DFT results

## rock-salt HfN in Fm-3m, Pd substituting for Hf, 1 in 16
DFT-PBEsol results
remark: doubtful
energy of substitution: 4.41 eV

## cubic YbPtSb in F-43m, neutral Pt-on-Yb antisite (Pt_Yb), vs. pure elements, 24 atoms/cell
DFT-HSE06 results
remark: doubtful: it includes the strain energy of another functional's geometry
formation enthalpy: 2.38 eV

## Co7Ge in Pmm2, neutral Co-on-Ge antisite, 32-atom cell, Ge-rich
PET-OMat-S (machine-learned potential) results
formation enthalpy: 0.29 eV

## hexagonal Cu6InSn in P-6m2, (11-20)-oriented surface, 13.6 Å thick film
DFT-HSE06 results
N(E) within ~0.2 eV of EF: 0.272 states/eV per atom